Simulation summary

formula	functional	remark	dens. [g/cm³]	Young modulus [GPa]	mean coordination number ⟨r⟩	average bond length [Å]	ΔE_f [eV atom⁻¹]
amorphous Ga₀.₁₁Ge₀.₁₉Se₀.₇	r2SCAN+rVV10	a learned potential made the glass	4.319	18.380	2.707	2.391	-0.262